Calculated properties

Task: estimate the r²SCAN+rVV10 shifted to the HSE06 gap result for RbAcSiS₄ in P2₁/m, #11.
Answer: principal refractive index at 589 nm (axis inclined 32° to c) 2.14, refractive index at 589 nm for light polarized along b 2.17 and n (λ = 589 nm, E at 14° to a) 2.21

Q: What does r²SCAN shifted to the HSE06 gap give for K₂AgCr₂O₈·2H₂O in P1̄, #2?
A: The n (λ = 589 nm, E at 37° to a) is 1.95, the principal refractive index at 589 nm (axis inclined 11° to c) is 2.02 and the index of refraction at 589 nm along a principal axis tilted 33° from b is 2.27.